DFT results

compound	space group	case	method	remark	²⁷Al isotropic hyperfine coupling constant [MHz]	axial part b of the aluminum-27 hyperfine interaction (A∥ = A_iso + 2b) [MHz]
wurtzite AlN	P63mc	C on N's site next to Ti on Al's site, charge -1, spin 1/2, about Cs symmetry, nucleus: Al with 4 N at 1.85 to 1.91 Å, 3.14 Å from the atom with the most spin, mean of 2 alike	PBEsol on HSE06 geometries	the isotropic part lacks core polarization	12.5	1.44
θ-Al2O3	C2/m	vacancy on the aluminum sublattice complexed with substitutional nitrogen on the oxygen site (V_Al–N_O), charge -2, spin 1, on the Al site with 4 O at a mean 1.77 Å and the O site with 3 Al at a mean 1.83 Å, about Cs symmetry, nucleus: Al with 5 O at 1.84 to 2.09 Å and 1 N at 1.93 Å, 1.93 Å from the atom with the most spin, mean of 2 alike	DD-PBE0 on HSE06 geometries	the isotropic part lacks core polarization	-11.1	2.64
ferroelectric orthorhombic HfO2	-	vacancy on the oxygen sublattice complexed with substitutional aluminum on the hafnium site (V_O–Al_Hf), charge +2, spin 1/2, on the O site with 4 Hf at a mean 2.18 Å, about C1 symmetry, nucleus: Al with 6 O at 1.92 to 1.96 Å, part of the defect, 1.93 Å from the atom with the most spin	DFT-HSE06	the electron may be partly the host's own; the isotropic part lacks core polarization	-26.8	0.97